Simulation summary

crystal, system, method, remark, E_vac − E_CBM [eV]
indium(II) selenide, "2D form, bilayer, 0° twist, Se atop In", PBE+D3, -, 4.56
zirconium disulphide, 2D form, SCAN, -, 5.30
stannic sulfide, 2D form, PBEsol+D3(BJ), -, 5.55
SnZnSe2, "sheet, two layers, parallel, Se over Zn", PBE+D3(BJ), doubtful, 5.49
ordered InSe0.5S0.5, "2D form, 180°-twisted bilayer with Se in the hollow position", PBE+D3(BJ), doubtful, 4.87
Sb2Se2Te, "2D form, bilayer, 180° twist, Se on top of Te", DFT (LDA), doubtful, 4.50
ordered In0.5Ga0.5S, "2D form, 2L, parallel orientation, S eclipsing S", DFT-r2SCAN, doubtful, 4.72
ordered GaSe0.5S0.5, 2D form, PBE+D3(BJ), doubtful, 3.70
ZrSSe, "2D form, bilayer, 0° twist, S atop Se", optB88-vdW, doubtful, 5.64
germanium(IV) selenide, 2D form, r2SCAN+D3(BJ), -, 5.69
InSbSe2Te, "2D form, bilayer, 0° twist, Te atop Se", DFT-r2SCAN, doubtful, 5.81
Ge2SbBiSe5, "sheet, two layers, turned 180°, Se over Sb", rev-vdW-DF2, doubtful, 4.92
Sb2SeTe2, 2D form, PBE+D3(BJ), doubtful, 4.03
hafnium(IV) selenide, "2D form, bilayer, 0° twist, Se atop Hf", revTPSS, -, 5.15
MoSSe, "2D form, bilayer, 0° twist, Se atop S", PBE+D3(BJ), doubtful, 4.95
Bi2SeTe2, "2D form, bilayer, 180° twist, Te on top of Te", DFT-r2SCAN, -, 4.39
GeSSe, "2D form, bilayer, 180° twist, Se on top of Se", HSE03, doubtful, 5.88
WSeTe, "sheet, two layers, turned 180°, Se over W", HSE03, doubtful, 3.22
MoSe2, sheet, DFT (LDA), -, 3.95
molybdenum(IV) telluride, "2D form, bilayer, 180° twist, Te on top of Mo", DFT-HSE06, -, 3.71
PtSSe, "sheet, two layers, turned 180°, Se over Se", PBE+D3(BJ), doubtful, 5.15
dithallium oxide, "2D form, bilayer, 0° twist, Tl atop O", SCAN, -, 4.01
indium(II) telluride, "2D form, 180°-twisted bilayer with Te in the hollow position", DFT-HSE06, -, 3.78
tungsten(IV) sulfide, "2D form, bilayer, 180° twist, S on top of S", HSE06@PBE, -, 3.52